Computed values

| crystal | symmetry | system | method | result |
|---|---|---|---|---|
| rhombohedral As2Ga2O7Sr | R32 | - | Boltzmann equation in the hybrid HSE06 | HSE06 mean relative line width of the phonon modes at 300 K from the Peierls-Boltzmann equation 17.89 % |
| orthorhombic CuRb2TaTe4 | Fddd | - | Boltzmann equation in the hybrid HSE06 | HSE06 mean relative line width of the phonon modes at 300 K from the Peierls-Boltzmann equation 11.21 % |
| triclinic BiN9 | P-1 | - | Boltzmann equation in the hybrid HSE06+D3 | HSE06 mean relative line width of the phonon modes at 300 K from the Peierls-Boltzmann equation 27.70 % |
| tetragonal HgNa2SiTe4 | I-42m | - | Boltzmann equation in the hybrid HSE06 | HSE06 mean relative line width of the phonon modes at 300 K from the Peierls-Boltzmann equation 39.92 % |
| Suzuki-type CdCl8Na6 | - | - | Boltzmann equation in the hybrid HSE06 | HSE06 mean relative line width of the phonon modes at 300 K from the Peierls-Boltzmann equation 6.64 % |
| trigonal CrInO6Te | P321 | temperature: 300 | Boltzmann equation in the hybrid HSE06 | HSE06 mean relative line width of the phonon modes at 300 K from the Peierls-Boltzmann equation 0.82 %; wave-like tunneling fraction of κ_L at 300 K from the Boltzmann transport equation with HSE06 2.79 % |
| rhombohedral Ga2O7Sb2Sr | R32 | - | Boltzmann equation in the hybrid HSE06 | HSE06 mean relative line width of the phonon modes at 300 K from the Peierls-Boltzmann equation 22.24 % |
| rhombohedral Ga7Li2 | R3m | temperature: 300 | Boltzmann equation in the hybrid HSE06 | HSE06 mean relative line width of the phonon modes at 300 K from the Peierls-Boltzmann equation 5.33 %; wave-like tunneling fraction of κ_L at 300 K from the Boltzmann transport equation with HSE06 19.36 % |
| rhombohedral MnO12Sr4Ti3 | R-3m | temperature: 300, grain: 50 | Boltzmann equation in the hybrid HSE06 | HSE06 mean relative line width of the phonon modes at 300 K from the Peierls-Boltzmann equation 3.84 % |
| CuHgMn2O6 | C2/m | temperature: 300 | Boltzmann equation in the hybrid HSE06 | HSE06 mean relative line width of the phonon modes at 300 K from the Peierls-Boltzmann equation 0.99 %; wave-like tunneling fraction of κ_L at 300 K from the Boltzmann transport equation with HSE06 0.63 % |
| orthorhombic Cd3O4Sr | Imm2 | temperature: 300 | Boltzmann equation in the hybrid HSE06 | HSE06 mean relative line width of the phonon modes at 300 K from the Peierls-Boltzmann equation 9.38 % |
| tetragonal BeCu2GeTe4 | I-42m | temperature: 300 | Boltzmann equation in the hybrid HSE06 | HSE06 mean relative line width of the phonon modes at 300 K from the Peierls-Boltzmann equation 1.02 %; wave-like tunneling fraction of κ_L at 300 K from the Boltzmann transport equation with HSE06 0.80 % |